{"formula": "orthorhombic antimony trisulfide", "case": "Pd incorporated on the Sb sublattice, on the 4c site with 5 S neighbours at a mean 2.70 Å", "xc": "r²SCAN+rVV10", "Pd–S nearest-neighbour bond length for charge +1 [angstrom]": 2.29, "palladium displacement from the lattice site in the +1 charge state [angstrom]": 0.36, "Pd–S nearest-neighbour bond length for charge 0 [angstrom]": 2.40, "palladium displacement from the lattice site in the 0 charge state [angstrom]": 0.35, "Pd–S nearest-neighbour bond length for charge -1 [angstrom]": 2.38, "palladium displacement from the lattice site in the -1 charge state [angstrom]": 0.17}